DFT results

| crystal | symmetry | method | remark | formation energy per atom [eV atom⁻¹] | lab value |
|---|---|---|---|---|---|
| CsRbBi2S4 | C2, no. 5 | PET-OMAD-S (machine-learned potential) | - | -0.7 | - |
| Sc4RhIn | P4/mmm, no. 123 | HSE | - | -0.6 | - |
| CaCdZn2Te4 | R3m | GGA-PBEsol | - | -0.6 | - |
| BaPbI | R-3m, no. 166 | r2SCAN+rVV10 | - | -1.4 | - |
| AgAlS2 | R-3m, no. 166 | GGA-PBEsol | - | -0.7 | - |
| MgIn2SnN4 | I-42m, no. 121 | TM | - | -0.2 | - |
| karelianite (V2O3) | - | r²SCAN | - | -2.6 | formation enthalpy -1218.8 kJ/mol (hexagonal, 298 K) |
| ordered Sn0.375Ge0.375Si0.25 | P3m1, no. 156 | HSE | - | 0.1 | - |
| AlS | Fmm2, no. 42 | SevenNet-l3i5+D3(BJ) (machine-learned potential) | - | -0.9 | - |
| CuInSiSe4 | I-4, no. 82 | MS0 | - | -0.4 | - |
| Ta2Al3Sn | Fmmm, no. 69 | r2SCAN-L | - | 0.0 | - |
| NiAl4Ge | P4/mmm | HSE | - | -0.3 | - |
| NaAlH2 | Cmcm | LAK | doubtful: it includes the strain energy of another functional's geometry | -0.2 | - |
| Pb4CdTe5 | Immm, no. 71 | OFR2 | doubtful: it includes the strain energy of another functional's geometry | -0.4 | - |
| Hg3HfTi2N6 | C2/m, no. 12 | r²SCAN | - | -0.6 | - |
| Rh2NiAl3 | P4/mmm | GGA-PBEsol | - | -0.9 | - |